Computed values

Calculations on a (100)-oriented surface of Ta-Pd compound Ta8Pd (space group #139) (d_slab = 19.3 Å) with HSE06 hybrid DFT yield a work function of 3.82 eV.